DFT results

Formula & Symmetry & System & Functional & Remark & Result \\
\hline
α-cristobalite SiO2(101) with 4.9 single silanols per nm² & - & reaction O-Si(SiCl3)Cl2* + NH3 → O-Si(SiCl3)Cl(NH2)* + HCl (co-reactant's ligand exchange; following O-H* + Si2Cl6 → O-Si(SiCl3)Cl2* + HCl; the grafted Si is bonded to one O of the surface; SiCl3 = trichlorosilyl), 1.63 nm² cell & r2SCAN+rVV10 & - & Si-N bond length of the newly formed bond in the product 1.72 Å; H-O bond length of the newly formed bond in the product 0.99 Å \\
the transition state of the gas-phase ligand exchange IrF6 + SiCl4 → IrClF5 + SiCl3F & - & quartet path, step 2 of 2 & ωB97X-D3(BJ) & - & separation of the silicon and fluorine atoms between which the reaction forms a bond 1.60 Å; Mayer bond order of the Si–F bond formed in the reaction 1.04 \\
an interstitial O2 molecule in amorphous In-Ga-Zn oxide (In:Ga:Zn = 1:3:6) & - & at a site beside a void where it rests at charge 0 as a triplet O2 molecule, with O bonded to Zn at 2.43 Å, and O bonded to no metal & DD-PBE0 & a learned potential made the glass; not checked against measurements, and a related check on crystals missed; one site in one model & effective U parameter (correlation energy) 0.60 eV \\
dissociative electron capture by Si(CF3)3 in the gas phase giving Si(CF3)2 + CF3⁻ & - & - & PBE0-D3(BJ)//ωB97X-D3(BJ) & not checked against measurements & thermochemical onset at 0 K 0.88 eV \\
CH3C(C)CHC(CH3)CH2O/Ru(10-11) & - & - & optB88-vdW//rev-vdW-DF2 & the same calculation in rev-vdW-DF2 missed its lab check & formation energy referenced to gas-phase CH4, H2O and H2 4.56 eV \\
cubic gallium phosphide & F-43m, #216 & (111) intrinsic stacking fault, 2% biaxial tensile strain in the plane & r²SCAN & not checked against measurements & fault energy per unit area 63.2 mJ/m² \\
CH3N(CH3)CH2CH2NCH2 on Si-terminated CoSi2(111) & - & - & r2SCAN+rVV10//rev-vdW-DF2 & the same calculation in rev-vdW-DF2 missed its lab check on binding energies & adsorption free energy in the harmonic approximation at 200 °C and 10 Pa -0.72 eV; adsorption free energy in the harmonic approximation at 300 °C and 10 Pa -0.39 eV; adsorption free energy in the harmonic approximation at 400 °C and 10 Pa -0.06 eV \\
hexagonal lanthanum oxide & - & substitutional Zn impurity at the La site, total magnetic moment 3 μB for q = +2 and 2 μB for q = +1 & HISS & the same atoms are lower as another defect; the spin is unsure; such values missed their lab check & vertical emission energy for radiative capture of an electron by the defect in charge state +2 3.60 eV \\
amorphous InGaZnO4 quenched at 270 K/ps & - & 24 Zn atoms, melt-quench model no. 2, without defects & r2SCAN with semicore states & such values missed their lab check; a learned potential made the glass & avg. ⁶⁷Zn QCC magnitude (C_Q, all sites) 27.1 MHz; average absolute nuclear quadrupole coupling constant (C_Q) of ⁶⁷Zn for the 19 sites with 4-fold oxygen coordination 25.1 MHz; average absolute nuclear quadrupole coupling constant (C_Q) of ⁶⁷Zn for the 3 sites with 5-fold oxygen coordination 22.9 MHz \\
m-Hf0.5Zr0.5O2 (011) slab in vacuum (P21/c, 8 cation layers) & - & Hf and Zr occupying alternate planes, +3% equibiaxial strain, adsorbate-free & r2SCAN on r2SCAN+rVV10 geometries & not checked against measurements & surface energy per unit area (mean of both faces, relative to the equally strained crystal) 1.53 J m-2; excess energy over the strain-free bulk monoclinic polymorph (P21/c) 523.6 meV per cation; excess energy of the equally strained parent bulk over the zero-strain bulk monoclinic polymorph (P21/c) 46.0 meV per cation; magnitude of the vacuum-level step across the film 0.07 eV \\
non-polar Pbcn phase of Hf0.5Zr0.5O2 with 6.25% of the cations replaced by Sc and 1.56% of the O sites vacant for charge compensation & - & on a (001) polar-phase template at -3% epitaxial strain, in its own energetically favored orientation, one Hf15Zr15Sc2O63 quasirandom configuration & r2SCAN+rVV10 & not checked against measurements & smallest of the three pseudocubic lattice parameters 4.889 Å; intermediate pseudocubic lattice parameter 5.084 Å; pseudocubic long-axis length 5.767 Å \\
3C-silver & - & structure optimized with r2SCAN & PBEsol & - & ρ₀λ figure of merit in the constant-mean-free-path approximation 8.54 ×10⁻¹⁶ Ω m² \\
Cu2O & Pn-3m & Mg on Cu's site, charge +1, atom: O with 3 Cu at 1.85 to 1.87 Å and 1 Mg at 1.94 Å, 1.6 Å from the defect & r2SCAN ΔSCF & such values missed their lab check & ΔE_B(O 1s) relative to the perfect crystal 0.17 eV; initial-state component of the oxygen 1s XPS chemical shift, referenced to the defect-free host 0.03 eV; screening contribution to the O 1s binding-energy shift with respect to the pristine crystal 0.14 eV \\
the reaction AlClF* → AlCl* + F* on Al-terminated γ-TiAl(110) & - & - & harmonic transition-state theory on rev-vdW-DF2 & this method missed its lab check on barriers & log₁₀ of the forward rate constant k_f (s⁻¹) at 200 °C 7.2; log₁₀ of the forward rate constant k_f (s⁻¹) at 300 °C 8.2; log₁₀ of the forward rate constant k_f (s⁻¹) at 400 °C 8.9; log₁₀(k_−1/s⁻¹), reverse step, per site with θ = 1 for each reacting adsorbate, T = 300 °C 11.0 \\
gas-phase dissociation SiCl3(NHMe) → SiCl2(NHMe) + Cl & - & - & PBE0-D3(BJ)//ωB97X-D3(BJ) & not checked against measurements & bond cleavage energy at 0 K 4.64 eV \\
gaseous P(SH)⁻ & - & doublet, anion of: (sulfanyl)phosphorus & ωB97X-D3(BJ) & - & P partial atomic charge (Hirshfeld) -0.69 e; net Hirshfeld charge on the hydrosulfide ligand -0.31 e; P Hirshfeld spin population 0.85; Hirshfeld spin population on the sulfanyl ligand 0.15 \\
the gas-phase ligand exchange ScCl3 + SiH2I2 → ScCl2I + SiH2ClI & - & - & transition-state theory with Eckart tunneling on ωB97M-V//ωB97X-D3(BJ) & not checked against measurements & decadic logarithm of the fraction of reactive collisions in the infinite-pressure limit at 100 °C -7.7; decadic logarithm of the fraction of reactive collisions in the infinite-pressure limit at 200 °C -7.2; decadic logarithm of the fraction of reactive collisions in the infinite-pressure limit at 300 °C -6.9; decadic logarithm of the fraction of reactive collisions in the infinite-pressure limit at 400 °C -6.7 \\
gaseous ZrEtCl⁺ & - & doublet, cation of: chloro(ethyl)zirconium & ωB97X-D3(BJ) & - & zero-point vibrational energy (ZPVE) 1.745 eV \\
oxygen vacancy (V_O) with adjacent lanthanum-for-hafnium substitution (2 La for 2 Hf) near the interface of amorphous In2O3 with amorphous HfO2 & - & 5.4 Å into the a-HfO2 from interface 1 & r²SCAN & one site in one model; a metastable level in HSE06; the same calculation in HSE06 missed its lab check & +2/+1 trap level above the valence band edge of amorphous In2O3 0.80 eV; +1/0 trap level above the valence band edge of amorphous In2O3 0.07 eV \\
cubic iron & Im-3m, #229 & (110) cleavage with Cu replacing Fe atoms at the fracture plane, Cu coverage 4.55 atoms nm⁻² or 1 per 4 primitive 1×1 cells, no net cell charge, cleavage through a 1.97 Å interlayer gap, Cu on the relaxed free surface after separation & PBEsol & - & q_Bader(Cu) -0.30 e; shortest copper-iron distance 2.415 Å; z(Cu) − z(topmost host atom) 0.00 Å; magnetic moment on the Cu atom 0.13 μB \\
gaseous Me2NNH2⁺ & - & doublet, cation of: 1,1-dimethylhydrazine & ωB97X-D3(BJ) & - & r_min(C–H bond) 1.088 Å; maximum bond length d_max(C–H) 1.094 Å; d(C-N) 1.458 Å; d(N–N) 1.319 Å; d(N-H) 1.012 Å \\
gaseous Ru(C2H5)Cp(CO)2 & - & N2 bath gas at 100 Pa, reactant at 10 Pa & unimolecular rate theory on PBE0-D3(BJ) & the same calculation in ωB97M-V missed its lab check on main-group rates & decadic logarithm of the maximum total rate coefficient for single-step unimolecular decomposition in s⁻¹ at 100 °C -4.5; decadic logarithm of the maximum total rate coefficient for single-step unimolecular decomposition in s⁻¹ at 200 °C 0.2; decadic logarithm of the maximum total rate coefficient for single-step unimolecular decomposition in s⁻¹ at 300 °C 3.3; decadic logarithm of the maximum total rate coefficient for single-step unimolecular decomposition in s⁻¹ at 400 °C 5.4; temperature for an upper-limit total one-step unimolecular decomposition rate of 0.01 s⁻¹ 145 °C \\
clean RuAl(110) & - & surface Ru atom (bonded to 6 Al and 4 Ru, and to Mo of the adsorbate; 0.3 Å below the adsorbate-free surface's top heavy atom) beside intact adsorbed MoF6, at a coverage of 1.00/nm² & PBEsol ΔSCF on r2SCAN+rVV10 geometries & its lab check passed, but had no case like this; partly dissociated, with a bond stretched by over 18%; at best metastable, as a reacted form is lower & Ru 3d5/2 relative binding energy (substrate line set to zero) 0.51 eV \\
Co/Si-terminated CoSi(100): SiHOC(CH3)(CHC(CH3)(O))* -> acac* + SiH* & - & acac: acetylacetonate & harmonic transition-state theory on RPBE//rev-vdW-DF2 & the barrier may be too low, as DFT didn't follow the whole path & log₁₀ of the forward rate constant k_f (s⁻¹) at 200 °C 4.0; log₁₀ of the forward rate constant k_f (s⁻¹) at 300 °C 5.7; log₁₀ of the forward rate constant k_f (s⁻¹) at 400 °C 6.9; log₁₀(k_−1/s⁻¹), reverse step, per site with θ = 1 for each reacting adsorbate, T = 300 °C 6.8 \\
GaCl3/W(110), clean surface & - & intact molecule, surface coverage 0.88 nm^-2 & r2SCAN+rVV10 & at best metastable, as a reacted form is lower in r2SCAN+rVV10 & surface distortion energy 0.18 eV; adsorbate contribution to the deformation energy 1.01 eV; adsorbate-slab interaction energy, excluding deformation energies -4.18 eV; E_ads,nl (nonlocal dispersion part of the adsorption energy) -0.59 eV; zero-point energy change upon adsorption (ΔZPE) 0.00 eV; highest harmonic wavenumber of the adsorbate 348 cm^-1 \\
amorphous InGaZnO_x (In/Ga/Zn molar ratio 2/1/1) & - & O atom (neighbours Ga at 1.87 Å (which has 4 O), Ga at 1.99 Å (4 O), Zn at 2.06 Å (4 O), Zn at 2.12 Å (4 O); 2.55 Å from the defect) at an O vacancy holding one H (charge +1; as H on metal; the missing O was bonded to 2 In, 1 Ga and 1 Zn; nearest metals In at 2.1 Å, Zn at 2.2 Å, In at 2.2 Å, Ga at 2.5 Å and Zn at 3.0 Å) & r²SCAN & not checked against measurements; a learned potential made the glass; without the cell's charged background, about 0.2 eV higher per unit of positive charge; with the core hole its sign may differ & initial-state chemical shift of the O 1s binding energy from its mean in the defect-free film 0.89 eV; O 1s BE shift (initial state only, same atom, defective minus pristine) 0.50 eV \\
wurtzite BeO & P63mc & interstitial Mg, with the pure elements as reservoirs & HSE06 & a lower state may be missing; the guest may have taken a host atom's site; not checked against measurements & charge-state 0 formation energy (E_F at the VB maximum) 9.38 eV \\
gas-phase dissociative electron attachment e⁻ + GaMe2(NH2) → GaMe2 + NH2⁻ & - & - & ωB97M-V//ωB97X-D3(BJ) & not checked against measurements & thermochemical onset at 0 K 3.31 eV \\
interstitial La in amorphous AlN & - & charge state q = +3, electron chemical potential at midgap, average over the cells' most stable sites & r2SCAN+rVV10 on r2SCAN geometries & not checked against measurements; a learned potential made the glass; the glass settled further in some cells & formation energy with μ_La = E(bulk La) 0.02 eV; solution energy relative to an isolated La atom -4.19 eV \\
amorphous InGaZnO_x (In/Ga/Zn molar ratio 2/1/2) & - & Zn atom (neighbours O at 1.89, 1.90 and 1.97 Å; nearest metal Ga at 2.89 Å; 2.1 Å from the defect) at an O vacancy (charge +1; the missing O was bonded to 1 In, 1 Ga and 1 Zn; nearest metals Ga at 1.9 Å, Zn at 2.1 Å, Zn at 2.6 Å, In at 3.0 Å and Ga at 3.7 Å) & r²SCAN & a learned potential made the glass; this form is never the stable one in HSE06 & atomic s spin population ρ_s in the PAW sphere 0.023 electrons; p-projected spin density integrated over the atomic PAW sphere 0.041 electrons; d-orbital spin population in the atom's PAW sphere 0.015 electrons \\
amorphous In-Zn mixed oxide with a molar In-to-Zn ratio of 2:1 & - & O atom (bonded to 4 In; 3.91 Å from the defect) at an O vacancy (charge +2; the missing O was bonded to 3 In; nearest metals In at 2.2 Å, In at 2.2 Å, In at 2.8 Å, In at 3.3 Å and In at 3.6 Å) & HSE06 on r2SCAN geometries & such values missed their lab check; a learned potential made the glass; includes a lasting rearrangement of the glass & ¹⁷O C_Q 1.39 MHz \\
4H-silicon carbide & - & N interstitial neighboring a substitutional N impurity at the C site, 4H polytype, charge 0, Cs symmetry, local vibrational mode: the highest of 5, shared by the defect's N and N & PBEsol at r2SCAN's lattice & - & mode frequency (harmonic) 1224 cm^-1 \\